Formula; System; Theory; Remark; Mn–Si bond-stretching force constant (3 nearest Si neighbours) [eV/Å²]; Mn–Si stretching force constant for the 4th nearest Si atom [eV/Å²]
silicon; Mn_{Si}, neutral, 3 unpaired electrons; GGA-PBEsol; "rough, as its electronic state depends on the k-points; rough, as an atom is too loosely held to be harmonic"; 6.7; 7.3